## Cu$_2$HfSn intermetallic in P6$_3$/mmc, hexagonal
DFT (r2SCAN) results
states at the Fermi level per eV per atom of its element (Cu 3d): 0.049
states at the Fermi level per eV per atom of its element (Hf 5d): 0.43
states at the Fermi level per eV per atom of its element (Sn 5s): 0.021
states at the Fermi level per eV per atom of its element (Sn 5p): 0.097

## Tl$_2$BiSbSe$_4$ in Imma, orthorhombic
r2SCAN+rVV10 results
states at the Fermi level per eV per atom of its element (Tl 6s): 0.002
states at the Fermi level per eV per atom of its element (Tl 6p): 0.003
states at the Fermi level per eV per atom of its element (Bi 6s): 0.00
states at the Fermi level per eV per atom of its element (Bi 6p): 0.005
states at the Fermi level per eV per atom of its element (Sb 5s): 0.003
states at the Fermi level per eV per atom of its element (Sb 5p): 0.008

## MnAgAu$_6$ intermetallic in Amm2, orthorhombic
DFT (r2SCAN) results
states at the Fermi level per eV per atom of its element (Mn 3d): 0.30
states at the Fermi level per eV per atom of its element (Ag 4d): 0.051
states at the Fermi level per eV per atom of its element (Au 5d): 0.089

## barium lanthanum iodide BaLaI$_4$ in C2/c, monoclinic
r2SCAN+rVV10 results
states at the Fermi level per eV per atom of its element (Ba 5d): 0.005
states at the Fermi level per eV per atom of its element (La 5d): 0.049
states at the Fermi level per eV per atom of its element (La 4f): 0.030
states at the Fermi level per eV per atom of its element (I 5p): 0.001